Simulation summary

Calculations on IrOsSSbSeTe [P21] with r2SCAN+rVV10 yield a modulus of elasticity in shear of 101 GPa and an E of 249 GPa.
Calculations on an intermetallic PdCu3(112) slab [I4/mmm] (sites: 1) with RPA, on RPBE's structures yield a RPA adsorption energy of H of -0.32 eV.
Calculations on Al2As3In2LiTe2 [I-4m2] with r2SCAN+rVV10 yield a ρ of 4.67 g cm⁻³, an energy relative to the most stable decomposition products of 35 meV per atom and a cohesive energy per atom of 3.44 eV per atom.
Calculations on Ga2Si2O5 [Fm-3m] with HSE yield a formation energy of -2.15 eV per atom.
Calculations on the (213) surface of Mg8Ga11Sn8As27 [I-4] with r²SCAN (remark: may be polar) yield a surface energy per unit area of 0.72 J/m2.
Calculations on B2F2H8Zr [Fmm2] with r2SCAN+rVV10 yield a formation energy of -0.92 eV per atom.
Calculations on a C-for-N substitution (C_N) in zinc titanium nitride (ZnTiN2) [Pna21] with the study of a defect (r2SCAN, along one configuration coordinate) yield an acceptor emission bandwidth at RT of 0.41 eV and a total Huang-Rhys (HR) factor of the defect centre of 5.5.
Calculations on CuGa2Li4S8Sb [Pmn21] with r2SCAN+rVV10 yield a mean atomic volume of 20.1 Å³/atom.
With r²SCAN, we obtain for CdS3SeZn3 [Cm] a modulus of elasticity in shear of 28 GPa and an E of 75 GPa.
Calculations on the (11-23) surface of LaTa2O6 [R32] with r²SCAN yield a surface energy per unit area of 1.22 J/m2.
Calculations on Bi5FHfN4O19 [P1] with optB86b-vdW (remark: with spin-orbit coupling) yield an energy relative to the most stable decomposition products of 41 meV per atom.
With r²SCAN, we obtain for Li2UW2O10 [P-1] a bulk modulus B of 31 GPa.